{"compound": "KSc₂FeO₆", "space_group": "R3̄", "method": "r2SCAN", "GH [GPa]": 56.43, "VRH-averaged elastic modulus E [GPa]": 144.2, "c11 [GPa]": 211.8, "c12 [GPa]": 80.82, "c13 [GPa]": 41.92, "c33 [GPa]": 223.4}
{"compound": "BaPtO₃", "space_group": "P6₃mc", "method": "PBEsol", "mean atomic volume [Å³ per atom]": 15.4}
{"compound": "HfSn₂Se₆", "space_group": "R3̄", "system": "[112̄0] axis strained uniaxially by +1.2%", "method": "HSE06+D3(BJ)", "calculated electronic band gap [eV]": 0.60}
{"compound": "Ca₃N₂", "space_group": "R3̄c", "method": "LDA", "mean atomic volume [Å³ per atom]": 17.4}